- (10-13)-oriented KGaGe surface (P6_3/mmc): DFT-r2SCAN surface energy 0.65 J/m2